Calculated properties

r2SCAN run on TiNi9Sn2 (P4/mmm) finished: mean Bader basin volume (Ti) = 8.9 Å³, mean Bader basin volume (Ni) = 11.9 Å³, mean Bader basin volume (Sn) = 14.7 Å³
r2SCAN run on Y2PtN2 (I4/mmm) finished: mean Bader basin volume (Y) = 12.8 Å³, mean Bader basin volume (Pt) = 23.1 Å³, mean Bader basin volume (N) = 13.2 Å³
r2SCAN run on Sr2CuAu6Sn (C2/m) finished: mean Bader basin volume (Sr) = 20.0 Å³, mean Bader basin volume (Cu) = 14.4 Å³, mean Bader basin volume (Au) = 26.7 Å³, mean Bader basin volume (Sn) = 23.3 Å³
r2SCAN run on ZrTi3C2Sb2 (P3m1) finished: mean Bader basin volume (Zr) = 13.6 Å³, mean Bader basin volume (Ti) = 9.8 Å³, mean Bader basin volume (C) = 14.5 Å³, mean Bader basin volume (Sb) = 26.7 Å³